Calculated properties

* zinc-blende GaAs (F-43m), B on Ga's site next to Ga on As's site, charge -1, spin 1/2, about Cs symmetry, nucleus: Ga with 3 As at 2.46 to 2.52 Å and 1 Ga at 2.52 Å, 2.52 Å from the atom with the most spin, mean of 2 alike: PBEsol on HSE06 geometries net spin on the atom (in its Voronoi cell) 0.118 electrons
* (-111) surface of monoclinic HfO2, hydroxylated with 2.3 terminal and 2.3 bridging OH groups per nm², after exchange of OH for Br at 0.8 per nm², recoil ejection of Hf from the surface, kick along the outward normal to the Hf atom, which has 6 Hf-O and 1 Hf-Br bonds to the surface and lies 2.12 Å below the highest atom, 1.31 nm² cell at 0 K, one trajectory after a recoil of 22.12 eV, the departing fragment being the kicked atoms with any ligands that hung on them, less any that have broken away: r2SCAN molecular dynamics rise of the departing fragment (at 147.75 fs) 3.50 Å, rise of the departing fragment (at 203.33 fs) 4.01 Å, rise of the departing fragment (at 245.93 fs) 4.51 Å
* reaction NiCp(NO)* → Ni(Cp)* + NO* on Ni/Si-terminated NiSi(111) precovered with 2.6 Si per nm², A = 1.16 nm²: r2SCAN+rVV10//rev-vdW-DF2 (remark: the same calculation in rev-vdW-DF2 missed its lab check on clean surfaces' barriers) energy of the transition state relative to the gas-phase reactant -2.11 eV, energy of the transition state less that on the clean surface, both relative to the gas 0.80 eV
* 4H-silicon carbide, Ir_C defect, 4H polytype, Ir displaced from the quasi-cubic C site, q = -1: DFT-PBEsol (remark: from a small supercell, whose images affect the defect strongly) distance from Ir to Si (the 3 nearest Si among the neighbors of Ir and of its starting site) 2.23 Å, stretching force constant between Ir and Si (the 3 nearest Si among the neighbors of Ir and of its starting site) 14.8 eV/Å², distance from Ir to Si (the 4th nearest Si among the neighbors of Ir and of its starting site) 2.26 Å, stretching force constant between Ir and Si (the 4th nearest Si among the neighbors of Ir and of its starting site) 14.8 eV/Å²
* zincblende boron nitride, Si_B–Si_B center, charge 0, atom: N with 2 B at 1.48 Å and 2 Si at 1.74 Å, 1.7 Å from the defect: PBEsol ΔSCF on r2SCAN geometries (remark: such values missed their lab check) core-level N 1s binding-energy shift (relative to the perfect crystal) -0.87 eV
* the aqueous cleavage of the Al-P bond of Al(OH)2(H2O)-PH2 (a cluster model of AlP) by water, 3 further explicit waters, in pure water, an alternative to the lowest path found, hydrolysis: LC-ωPBE-D3(BJ)/SMD//B3LYP-D4 (remark: this method missed its lab check; the metal has fewer neighbors than in many solids, so may react far more easily than its film; the metal may hold too few waters; ωB97M-V's barriers on metals are below measured ones) Gibbs energy barrier at 25 °C (largest rise from the reactants or any minimum reached first) 41.3 kJ/mol
* SiH2Cl2* on Si-terminated NbSi2(10-12) precovered with 13.7 Si*/nm², A = 1.53 nm²: rev-vdW-DF2 (remark: this method missed its lab check on clean surfaces; an adsorbed state may be short-lived; the layer has a lower arrangement that the search missed; it binds differently on the clean surface) change in adsorption energy from the clean surface (positive if weaker) 0.50 eV
* aqueous half-reaction [Ni(HO2)(H2O)5]²⁺ + e⁻ ⇌ [Ni(HO2)(H2O)5]⁺, ligand, in any protonation state: peroxide: PBE0-D3(BJ)/SMD//B3LYP-D4 with 12 explicit outer waters (remark: the method's mean absolute error on like measurements is 0.19 V; a ligand is largely a radical, so the oxidation state is only formal) standard reduction potential vs SHE 1.06 V
* As vacancy near the interface of pseudomorphic In0.5Ga0.5As on InP(001), z = 6.6 Å into In0.5Ga0.5As, with z = 0 at interface 1, site surrounded by 2 Ga and 2 In nearest neighbours: DFT-HSE06 (remark: one site in one model; one charge is only metastable; the defect moves or rebonds away from this site; not converged with the cell's size; this method missed its lab check; includes rebonding) mass-weighted displacement ΔQ between the charge states (-1/-3) 12.6 amu^½ Å
* titanium disilicide (TiSi2) (Fddd, orthorhombic), solute Be atoms, chemical potentials bounded by the elemental phases or spontaneous vacancy formation, competing compounds not considered: RPBE on r2SCAN geometries (remark: not checked against measurements) equilibrium activation energy of diffusion as an interstitial, from its most stable site (Ti-rich) 1.98 eV, equilibrium activation energy of diffusion as an interstitial, from its most stable site (Si-rich) 1.33 eV
* reaction Ni(CH2CHCH2)Cp(g) + 4 SiH2I2(g) → NiSi2(s) + CpH(g) + 2 SiI4(g) + 3/2 C2H2(g) + 9/2 H2(g): ωB97M(2) with measured sublimation enthalpies and rev-vdW-DF2's formation energy of the solid (remark: the same calculation in ωB97M-V missed its lab check) reaction enthalpy at 298 K 2.52 eV
* hydrogen-passivated (2×1) reconstruction of the germanium (001) surface, outside the reaction site, reaction AsH3(g) → AsH2* + H* (dissociative adsorption; AsH2 goes to the Ge atom and H to the Sn atom) at the two atoms of one dimer (bare Ge and bare Sn), surface supercell of 2.56 nm²: r2SCAN+rVV10 (remark: this method missed its lab check on barriers; a lower path may exist) activation barrier (from the adsorbed state) 0.79 eV, transition-state energy (relative to the separated reactants) -0.01 eV, reverse barrier 1.54 eV
* zircon-type hafnium silicate, La_Hf–P_Si center, charge +1, spin 1/2, about C2v symmetry, nucleus: Si with 4 O at 1.61 to 1.62 Å, 4.18 Å from the atom with the most spin, mean of 2 alike: PBEsol on HSE06 geometries (remark: not a gapped ground state in this method; the isotropic part lacks core polarization) isotropic ²⁹Si hyperfine coupling a 3.72 MHz, axial ²⁹Si hyperfine coupling b (A∥ = a + 2b) -0.32 MHz
* amorphous InGaO_x (In/Ga = 3/1), O atom (bonded to 3 In and 1 Ga; 2.34 Å from the defect) at an O vacancy (charge +2; the missing O was bonded to 3 In and 1 Ga; nearest metals In at 2.1 Å, In at 2.2 Å, In at 2.6 Å, Ga at 2.6 Å and In at 3.6 Å): DFT-r2SCAN (remark: such values missed their lab check; a learned potential made the glass) quadrupole coupling C_Q of ¹⁷O 3.57 MHz, field-gradient asymmetry η 0.77
* clean Si(001)-(2×1) with a single subsurface As dopant atom just under the site, reaction SiH2Cl2(g) → SiHCl2* + H* (dissociative adsorption) at the two atoms of one dimer (bare Si and bare Si), surface supercell of 2.36 nm²: r2SCAN+rVV10 (remark: not checked against measurements) adsorption energy before reaction (negative if bound) -0.45 eV
* the aqueous cleavage of the Hf-O bond of Hf(OH)3-OAl(OH)2(H2O) (a cluster model of doped or mixed HfO2) by water, 3 further explicit waters, in pure water, hydrolysis: PBE0-D3(BJ)/SMD//B3LYP-D4 (remark: this method missed its lab check; the change with temperature is unreliable; the metal has fewer neighbors than in many solids, so may react far more easily than its film; the metal may hold too few waters; ωB97M-V's barriers on metals are below measured ones; forms with a further bridge, which can be much lower, were left out) log10 of the Eyring rate per bond in s⁻¹ (80 °C, in pure water) 4.1, log10 of the Eyring rate per bond in s⁻¹ (160 °C, in pure water) 5.4
* gas-phase ligand exchange via proton transfer TaF5 + CH3C(O)OH → Ta(CH3C(O)O)F4 + HF: PW6B95-D3(BJ)//ωB97X-D3(BJ) (remark: the same calculation in ωB97M-V missed its lab check on transition metals' reaction enthalpies) reaction enthalpy at 298 K -15.4 kJ/mol
* the gas-phase insertion Pt(MeCp)(CH3)3 + GeH2 → Pt(GeH2CH3)(MeCp)(CH3)2: ωB97X-D3(BJ) activation entropy at 298 K and 1 bar (from separated reactants, singlet path) -167.3 J/(mol K), zero-point contribution to the activation enthalpy (from separated reactants, singlet path) 6.7 kJ/mol
* the reaction N2H4* → NH2NH* + H* on Ru(0001) precovered with 1.3 hfac per nm², 1.59 nm² cell, hfac: hexafluoroacetylacetonate: r2SCAN+rVV10//rev-vdW-DF2 (remark: the same calculation in rev-vdW-DF2 missed its lab check on clean surfaces' barriers) activation barrier from the adsorbed reactant 1.28 eV, reverse activation barrier from the separately adsorbed products 1.75 eV
* dissociation of adsorbed AlH(CH3)2 into adsorbed Al(CH3)2 and H on Al/Sc-terminated Al3Sc(111) at a preadsorbed Sc coverage of 10.3 nm⁻², A = 1.16 nm²: rev-vdW-DF2 (remark: this method missed its lab check on clean surfaces' barriers; the program warned about an electronic state) reverse activation barrier from the separately adsorbed products 0.65 eV
* CHCNH2* on Al/Cu-terminated η2-CuAl(001), Miller indices in the b < c < a setting: detailed balance with unit sticking on r2SCAN+rVV10//rev-vdW-DF2 (remark: the same calculation in rev-vdW-DF2 missed its lab check on binding energies) log10 of the desorption rate constant in s⁻¹ (200 °C) -9.4, log10 of the desorption rate constant in s⁻¹ (300 °C) -4.6, log10 of the desorption rate constant in s⁻¹ (400 °C) -1.2
* elementary step Al(CH3CH(CH2)CH3)3Cl* → Al(CH3CH(CH2)CH3)3* + Cl* over the Al–Ru-terminated (110) surface of RuAl: optB88-vdW//rev-vdW-DF2 (remark: this method puts whole depositions too far uphill) reaction energy (each species adsorbed separately) -0.71 eV
* substitutional zinc on an niobium site in a-Ni60Nb40, sample mean, one value per site: DFT-r2SCAN (remark: a learned potential made the glass) Bader charge of Zn -0.01 e, Bader volume of Zn 13.8 Å³, magnetic moment of Zn 0 μB, distance from Zn to its nearest atom 2.56 Å
* the reaction Ni(tmeda)(C2H5)Cl* → Ni(tmeda)(C2H4)Cl* + H* on Al-terminated Ni2Al3(10-11), tmeda: tetramethylethylenediamine: harmonic transition-state theory on rev-vdW-DF2 (remark: this method missed its lab check on barriers; a bond is so stretched that an adsorbate may be little more than its pieces; a pose with a barely broken bond is lower; further bonds break past the saddle) log10 of the forward rate constant in s⁻¹ (200 °C) -1.2, log10 of the forward rate constant in s⁻¹ (300 °C) 1.3, log10 of the forward rate constant in s⁻¹ (400 °C) 3.0
* zincblende gallium phosphide, Re_Ga defect, under the most favourable growth conditions for the dopant, Δμ_Re = -0.13 eV and Δμ_Ga = -0.39 eV relative to the elemental phases: r2SCAN with HSE06 band edges (remark: not checked against measurements) formation energy with Fermi level at valence band top (charge +2) 1.72 eV, formation energy with Fermi level at valence band top (charge +1) 1.71 eV, formation energy with Fermi level at valence band top (charge 0) 2.10 eV, formation energy with Fermi level at valence band top (charge -1) 3.83 eV, formation energy with Fermi level at valence band top (charge -2) 6.08 eV, formation energy with Fermi level in mid gap 2.10 eV
* amorphous InGaO_x (In/Ga = 1/1), In atom (bonded to 5 O and 1 H; to 5 O without the defect; 1.91 Å from the defect) at interstitial H (charge -1; as H on metal; nearest metals Ga at 1.7 Å, In at 1.9 Å, Ga at 2.9 Å, Ga at 3.0 Å and In at 3.5 Å): HSE06 on r2SCAN geometries (remark: such values missed their lab check, which had only other elements; a learned potential made the glass; usually not the lowest form at this charge) quadrupole coupling C_Q of ¹¹⁵In -67 MHz
* intermediate of the gas-phase ligand exchange Ru(Me-amd)2(CO)2 + AlCl3 → Ru(Me-amd)Cl(CO)2 + Al(Me-amd)Cl2, singlet, with both the old and the new bonds; Me-amd: N,N'-dimethylacetamidinate: PBE0-D3(BJ)//ωB97X-D3(BJ) (remark: not checked against measurements) enthalpy at 298 K relative to the separated reactants -184.1 kJ/mol
* amorphous Ga2O3, reaction Ga-O + H2S → Ga-SH + H-O of one molecule with one Ga-O bond, at one 1.91 Å bond picked for a low transition state, with the attacked Ga bonded to 5 O, and the leaving O to 3 Ga at angles of 120° and 121° to the bond: PBE0-D3(BJ) on r2SCAN+rVV10 geometries (remark: a learned potential made the glass) theoretical gap of the cell at Γ (before the molecule comes) 4.58 eV, theoretical gap of the cell at Γ (with the molecule beside it, before it reacts) 3.87 eV
* Ga_Al near the a-Al2O3/a-InGa3Zn2O8 interface, 1.8 Å deep in the a-Al2O3 layer measured from interface 1, bonded to 4 O: DFT-r2SCAN (remark: one site in one model; shallow levels aren't counted) stable charge across the gap of amorphous InGa3Zn2O8 0.00 e
* amorphous InZnO_x (In/Zn = 1/3), In atom (bonded to 6 O at 2.10 to 2.52 Å), melt-quench model no. 5, without defects: LAK on r2SCAN geometries (remark: such values missed their lab check, which had only other elements; a learned potential made the glass) quadrupole coupling C_Q of ¹¹⁵In 114 MHz
* Pca2_1 Hf0.5Zr0.5O2 (001) slab in vacuum (6 cation layers), polar direction c, Hf/Zr/Hf/Zr plane sequence, per 26 Å² cell the positive face gains 1 Cl⁻ and the negative face an equal number of H⁺: one-shot HSE06 on r2SCAN+rVV10 orbitals and geometries (remark: not checked against measurements; rough, as the bare film leaves this phase) energy change from the bare film (per pair of charges put on the faces, taking up HCl, negative if favorable) -0.695 eV
* wurtzite aluminum nitride, Ge_Al–Li_Al center, charge 0, spin 1/2, about Cs symmetry, nucleus: Ge with 4 N at 1.82 to 1.89 Å, part of the defect, 4.93 Å from the atom with the most spin: DD-PBE0 on HSE06 geometries quadrupole coupling eQVzz/h of ⁷³Ge 22.0 MHz, net spin on the atom (in its Voronoi cell) 0.001 electrons